Computed values

orthorhombic YSeCl(001) slab (Pmmn, No. 59) by r2SCAN+rVV10 → specific surface energy 0.11 J/m2
trigonal strontium digermanide(01-11) slab by PBE → specific surface energy 0.51 J/m2
hexagonal CsHf2N3(0001) slab (P63/mmc, No. 194) by r2SCAN+rVV10 → specific surface energy 0.40 J/m2
Zr5Ga4 (P63/mcm), (10-10) surface by r2SCAN → specific surface energy 1.63 J/m2
cubic Au2ZrSn(331) slab (Fm-3m, No. 225) by r2SCAN → specific surface energy 0.65 J/m2
ZnBe2O3 (Cmc21), (130) surface by r2SCAN → specific surface energy 1.04 J/m2
trigonal CdI(10-12) slab (P-3m1, No. 164) by r2SCAN+rVV10 (remark: perhaps lowered by a distortion) → specific surface energy 0.24 J/m2
cubic Pd3ThTe4(211) slab (Pm-3n, No. 223) by r2SCAN+rVV10 (remark: perhaps lowered by a distortion) → specific surface energy 0.62 J/m2